Computed values

Ag2CdSnSe4 (space group I-42m), electrons by r2SCAN + spin-orbit coupling (remark: The undoped crystal's own electrons and holes change the coefficient by 10 μV/K or more up to 10¹⁸ per cm³ at 600 K and up to 10¹⁹ at 900 K, and the second set's often at heavier doping and lower temperature too. Those values hang on the gap, and on giving electrons and holes the same relaxation time. r2SCAN usually makes a gap too narrow. HSE06 gives these bands a gap of 0.65 eV) => highest power factor over relaxation time (300 K) 0.73 ×10¹⁰ W/(m K² s), highest power factor over relaxation time (600 K) 2.3 ×10¹⁰ W/(m K² s), highest power factor over relaxation time (900 K) 5.5 ×10¹⁰ W/(m K² s)
Bi-IV (space group Cmce) by PBEsol + spin-orbit coupling => phonon-limited resistivity at 300 K 170.0 μΩ cm; vs experiment: Bi (A7, R-3m): resistivity 110 μΩ cm
chalcopyrite GaLiTe₂ by r2SCAN+rVV10 => rms displacement at 298 K (Li, c) 0.179 Å, rms displacement at 298 K (Li, perpendicular to c) 0.162 Å, rms displacement at 298 K (Ga, c) 0.121 Å, rms displacement at 298 K (Ga, perpendicular to c) 0.129 Å, rms displacement at 298 K (Te, c) 0.133 Å, rms displacement at 298 K (Te, perpendicular to c) 0.127 Å
Y₃LaO₆ (space group Ia3̄), 600 K by DFT (r2SCAN) => median free path (heat carriers) 39 nm, median speed (heat carriers) 2.9 km/s, median lifetime (heat carriers) 11 ps
Sr8PtSi2O14 (space group C2) by DFT (r2SCAN) => highest phonon frequency 981 cm-1, highest longitudinal phonon frequency at gamma 977 cm-1
RbAg₃CdC₆N₆ (space group P312) by DFT (r2SCAN) (remark: signs depend on the cell's orientation) => piezoelectric stress coefficient (e14) -0.04 C/m², piezoelectric stress coefficient (e22) 0.06 C/m²
Li7VN4 (space group P42/nmc), holes by r2SCAN + spin-orbit coupling => Seebeck coefficient at 900 K (doping 1e+18 per cm³) 690 μV/K, Seebeck coefficient at 900 K (doping 1e+19 per cm³) 492 μV/K, Seebeck coefficient at 900 K (doping 1e+20 per cm³) 298 μV/K, Seebeck coefficient at 900 K (doping 1e+21 per cm³) 138 μV/K
BiAgBaSe₃ (space group P2₁/m) by HSE06 + spin-orbit coupling => undoped carriers of each sign (600 K) 6.7e+15 per cm³, undoped carriers of each sign (900 K) 3e+17 per cm³
BiSr₄SbO (space group I4mm) by r2SCAN+rVV10 and r2SCAN => electron Frohlich coupling 0.960, electron polaron binding 23 meV, electron polaron mass 0.29 m_e, hole Frohlich coupling 1.24, hole polaron binding 29 meV, hole polaron mass 0.53 m_e
W₂O₁₁P₂ (space group Pnma), 600 K by DFT (r2SCAN) => frequency below which heat is carried (50%) 60 cm-1, frequency below which heat is carried (90%) 380 cm-1
BaSiO3 (space group C2/c) by DFT (r2SCAN) => rms displacement at 298 K (O, a) 0.101 Å, rms displacement at 298 K (O, b) 0.101 Å, rms displacement at 298 K (O, c) 0.096 Å
Cd3BeO4 (space group Pmn21) by DFT (r2SCAN) => largest Pockels coefficient 3.95 pm/V, largest n3r 43.5 pm/V, largest n3r over the permittivity along the field 4.03 pm/V